Calculated properties

In2GaSbAs4 (I-42m), lattice fixed to that of In2GaAlAs4 by HISS+SOC => theoretical electronic band gap 0.00 eV
MgIn2Se4 (R-3m) by HSE06+D3 => theoretical electronic band gap 1.36 eV